Calculated properties

Al3PAsSb (No. 156) by r²SCAN → lowest optical phonon at the zone centre (negative if imaginary) 59.88 cm⁻¹
ordered NaZnAs0.25P0.75 (No. 215) by PBE → lowest optical phonon at the zone centre (negative if imaginary) 42.29 cm⁻¹
GePbCSn (No. 25) by PET-MAD-S 1.6 (machine-learned potential) (remark: doubtful: it relaxed to a cell whose proportions differ from the given one's by over 8%) → lowest optical phonon at the zone centre (negative if imaginary) 59.21 cm⁻¹
NbCo2Al (No. 123) by MACE-MPA-0 (machine-learned potential) → lowest optical phonon at the zone centre (negative if imaginary) 129.0 cm⁻¹
cubic perovskite CsCdF3 (Pm-3m) by WC → lowest optical phonon at the zone centre (negative if imaginary) 76.14 cm⁻¹
CdC12, nanosheet by PET-OMat-S (machine-learned potential) → lowest optical phonon at the zone centre (negative if imaginary) -44.41 cm⁻¹
NbCu (P-6m2) by SevenNet-0 (machine-learned potential) → lowest optical phonon at the zone centre (negative if imaginary) 83.93 cm⁻¹
TeSe (No. 154), +1.6% biaxial strain in the (0001) plane, other dimensions held by PBE+D3(BJ) → lowest optical phonon at the zone centre (negative if imaginary) 40.42 cm⁻¹
Ga2PSb (P-4m2), +1.5% biaxial strain in the (001) plane, other dimensions held by PBEsol → lowest optical phonon at the zone centre (negative if imaginary) 67.17 cm⁻¹
ZnGeN2 (zinc germanium nitride) (No. 160) by SevenNet-0 (machine-learned potential) → lowest optical phonon at the zone centre (negative if imaginary) 128.2 cm⁻¹
CuPt-type Ga0.5In0.5As by r²SCAN → lowest optical phonon at the zone centre (negative if imaginary) 52.44 cm⁻¹
24R-silicon carbide (No. 160) by PBEsol → lowest optical phonon at the zone centre (negative if imaginary) 109.8 cm⁻¹
BaCd2Sb2 (P-3m1), on the lattice of BaCd2As2 by PET-OMAD-S (machine-learned potential) → lowest optical phonon at the zone centre (negative if imaginary) 50.21 cm⁻¹
layered alpha-lithium metaaluminate, +0.5% biaxial strain in the (0001) plane by PET-OMat-S (machine-learned potential) → lowest optical phonon at the zone centre (negative if imaginary) 222.0 cm⁻¹
BaTiO2S (Pmm2), -2.4% biaxial strain in the (010) plane by MACE-MPA-0+D3(BJ) (machine-learned potential) → lowest optical phonon at the zone centre (negative if imaginary) -69.04 cm⁻¹
La2PtZnGe2 (P-6m2) by PET-OMAD-S (machine-learned potential) → lowest optical phonon at the zone centre (negative if imaginary) 44.45 cm⁻¹
Co3Au (No. 221) by PET-OMat-S (machine-learned potential) → lowest optical phonon at the zone centre (negative if imaginary) 94.61 cm⁻¹
Si3Ge2Sn (No. 156), +3.6% biaxial strain in the (0001) plane by PBEsol → lowest optical phonon at the zone centre (negative if imaginary) 53.42 cm⁻¹
Al2CoCu (No. 123), +2.4% uniaxial strain along [110] by MACE-MPA-0 (machine-learned potential) → lowest optical phonon at the zone centre (negative if imaginary) 122.6 cm⁻¹
CoAgC2 (Amm2) by MACE-MPA-0 (machine-learned potential) → lowest optical phonon at the zone centre (negative if imaginary) -156.1 cm⁻¹
Ag3IBr2 (No. 164) by PBE → lowest optical phonon at the zone centre (negative if imaginary) 19.65 cm⁻¹
PbSnSSe (No. 123), +1% uniaxial strain along [110] by PET-OMat-S (machine-learned potential) → lowest optical phonon at the zone centre (negative if imaginary) -113.7 cm⁻¹
Cu3CoN (No. 160) by PET-OMat-S (machine-learned potential) → lowest optical phonon at the zone centre (negative if imaginary) 99.60 cm⁻¹
ordered GeS0.5Se1.5 (No. 5), -0.8% uniaxial strain along [001] by PET-MAD-S 1.6 (machine-learned potential) → lowest optical phonon at the zone centre (negative if imaginary) 60.50 cm⁻¹
Ti2PdNiSi4 (Pm) by PET-OMat-S (machine-learned potential) → lowest optical phonon at the zone centre (negative if imaginary) 130.3 cm⁻¹
Ga2AlAs3 (No. 44), +1% uniaxial strain along [010] by PET-OMAD-S (machine-learned potential) → lowest optical phonon at the zone centre (negative if imaginary) 72.43 cm⁻¹
Y2InSn5 (No. 139) by MACE-MPA-0 (machine-learned potential) → lowest optical phonon at the zone centre (negative if imaginary) 28.18 cm⁻¹
trigonal tellurium, +2.25% uniaxial strain along [1-100] by PBE+D3 → lowest optical phonon at the zone centre (negative if imaginary) 78.27 cm⁻¹
ordered Si0.5Ge0.5 (No. 194), +2.4% uniaxial strain along [11-20] by GFN1-xTB (tight binding) → lowest optical phonon at the zone centre (negative if imaginary) 50.03 cm⁻¹
HfZrTiN3 (No. 156) by PET-MAD-S 1.6 (machine-learned potential) → lowest optical phonon at the zone centre (negative if imaginary) 115.8 cm⁻¹
Mg2AsCl (P3m1), +2.4% biaxial strain in the (0001) plane, other dimensions held by PBE+D3(BJ) → lowest optical phonon at the zone centre (negative if imaginary) 81.90 cm⁻¹
CuSnO2, nanosheet, +2.4% biaxial strain in its plane by r²SCAN → lowest optical phonon at the zone centre (negative if imaginary) 150.0 cm⁻¹